Computed values

crystal; system; method; remark; result
methyl-functionalized amorphous SiO2 (model of SiOCH) with 2.8 Si-CH3/nm² and 1.4 OH/nm²; reaction OH* + phenol → OPh* + H2O, A = 1.45 nm², P = 10 Pa; transition-state theory on r2SCAN+rVV10; "this method missed its lab check on sticking probabilities; one patch of a glass that a learned potential made; the slab may have a lower form; with estimated vibrations"; "Arrhenius activation energy of the reaction from the adsorbed state at 250 °C 1.39 eV; log₁₀ of the Arrhenius prefactor for the surface reaction starting from the adsorbed state, in s⁻¹, at 250 °C 11.8; log10 of the first-order rate constant for reaction of the adsorbed species, in s⁻¹, at 250 °C -1.6; log10 of the rate constant of the reverse reaction in s⁻¹ at 250 °C 1.7; log10 of the probability of reaction per gas-surface collision at 250 °C -12.0"
low-density non-crystalline InGaZnO4 (mass density 5.24 g/cm³); "Ga atom (bonded to 4 O; 3.88 Å from the defect) at an O vacancy (charge 0; the missing O was bonded to 1 In and 2 Zn; nearest metals In at 1.7 Å, Zn at 1.7 Å, Zn at 2.9 Å, Ga at 3.1 Å and Ga at 3.3 Å)"; r²SCAN; "such values missed their lab check; a learned potential made the glass"; "⁷¹Ga NMR quadrupolar coupling parameter C_Q 27.6 MHz; quadrupole asymmetry parameter η 0.21"